[DFT (r2SCAN)] triclinic H2InO6Pu (No. 2): shortest O–H distance = 0.97 angstrom, shortest Pu–O distance = 1.88 angstrom, shortest In–O distance = 2.08 angstrom
[DFT (r2SCAN)] cubic AuCu4Y (No. 216): Cu–Cu nearest-neighbor distance = 2.48 angstrom, shortest Cu–Au distance = 2.93 angstrom, shortest Y–Cu distance = 2.93 angstrom
[DFT (r2SCAN)] monoclinic La7Nb4O28Y5 (No. 6): shortest Nb–O distance = 1.95 angstrom, shortest Y–O distance = 2.19 angstrom, shortest La–O distance = 2.29 angstrom
[DFT (r2SCAN)] Ni5Ge2 (Cccm): shortest Ni–Ge distance = 2.35 angstrom
[r²SCAN+rVV10] orthorhombic Na5P2Rb (No. 71): shortest Na–P distance = 2.74 angstrom, shortest Rb–Na distance = 3.72 angstrom
[DFT (r2SCAN)] monoclinic O6OsSr2Yb (No. 14): shortest Os–O distance = 1.96 angstrom, shortest Yb–O distance = 2.19 angstrom, shortest Sr–O distance = 2.53 angstrom
[r²SCAN+rVV10] monoclinic C19H16O (No. 9): shortest C–H distance = 1.08 angstrom, shortest C–O distance = 1.22 angstrom, C–C nearest-neighbor distance = 1.35 angstrom
[DFT (r2SCAN)] Ti3Cr8Al (R3m): Cr–Cr nearest-neighbor distance = 2.38 angstrom, shortest Cr–Al distance = 2.80 angstrom, shortest Ti–Cr distance = 2.80 angstrom
[r²SCAN+U+rVV10] monoclinic F5Mo (No. 12): shortest Mo–F distance = 1.82 angstrom
[DFT (r2SCAN)] tetragonal F4Pa (No. 114): shortest Pa–F distance = 2.28 angstrom
[r²SCAN+rVV10] GeO (Pmn21): shortest Ge–O distance = 1.92 angstrom
[DFT (r2SCAN)] Sr2Au2In (C2/c): Au–Au nearest-neighbor distance = 2.82 angstrom, shortest Au–In distance = 2.85 angstrom, shortest Sr–Au distance = 3.26 angstrom
[r²SCAN+rVV10] triclinic C11H16Cl2N2O2Zn (No. 2): shortest Zn–O distance = 1.96 angstrom, shortest Zn–Cl distance = 2.23 angstrom
[DFT (r2SCAN)] tetragonal CdEr2Ge2 (No. 127): Ge–Ge nearest-neighbor distance = 2.49 angstrom, shortest Cd–Ge distance = 2.87 angstrom, shortest Er–Ge distance = 2.91 angstrom
[r²SCAN+U] orthorhombic CrF5In (No. 71): shortest Cr–F distance = 1.93 angstrom, shortest In–F distance = 2.01 angstrom
[r²SCAN+rVV10] monoclinic C15H18Cl2O (No. 5): shortest C–H distance = 1.08 angstrom, shortest C–O distance = 1.33 angstrom, C–C nearest-neighbor distance = 1.34 angstrom, shortest C–Cl distance = 1.74 angstrom
[r²SCAN+rVV10] orthorhombic Cl7Cs3Cu2 (No. 68): shortest Cu–Cl distance = 2.24 angstrom, shortest Cs–Cl distance = 3.46 angstrom
[DFT (r2SCAN)] Y2Ir5AlB2 (P4/mbm): shortest Ir–B distance = 2.23 angstrom, shortest Ir–Al distance = 2.69 angstrom, shortest Y–B distance = 2.72 angstrom
[r²SCAN+rVV10] monoclinic K2LiPaTe4 (No. 10): shortest Pa–Te distance = 2.93 angstrom, shortest Li–Te distance = 3.03 angstrom, shortest K–Te distance = 3.44 angstrom
[DFT (r2SCAN)] monoclinic CoZn11Zr (No. 12): shortest Co–Zn distance = 2.47 angstrom, Zn–Zn nearest-neighbor distance = 2.49 angstrom, shortest Zr–Zn distance = 3.00 angstrom
[DFT (r2SCAN)] tetragonal AgAl4Ga3Sr2 (No. 115): shortest Ga–Al distance = 2.59 angstrom, shortest Ag–Al distance = 2.62 angstrom, shortest Sr–Ga distance = 3.33 angstrom
[r²SCAN+rVV10] tetragonal CsLiMnSe2 (No. 119): shortest Li–Se distance = 2.55 angstrom, shortest Mn–Se distance = 2.55 angstrom, shortest Cs–Se distance = 3.74 angstrom
[DFT (r2SCAN)] orthorhombic CaCo2La (No. 38): Co–Co nearest-neighbor distance = 2.25 angstrom, shortest La–Co distance = 2.96 angstrom, shortest Ca–Co distance = 2.99 angstrom
[r²SCAN+rVV10] triclinic C16H14N6O (No. 2): shortest H–O distance = 0.99 angstrom, shortest C–H distance = 1.08 angstrom, shortest C–N distance = 1.33 angstrom, shortest C–O distance = 1.34 angstrom, N–N nearest-neighbor distance = 1.35 angstrom, C–C nearest-neighbor distance = 1.37 angstrom